Simulation summary

1. GaGe2Bi in R3m: r2SCAN magnetization M 0.00 Bohr magnetons per atom
2. PtTiSF6 in C2: r²SCAN+U+rVV10 magnetization M 0.00 Bohr magnetons per atom
3. Ru3Pd in Pmmn: r2SCAN magnetization M 0.00 Bohr magnetons per atom
4. Sc4MoN4 in I4/mmm: r2SCAN magnetization M 0.00 Bohr magnetons per atom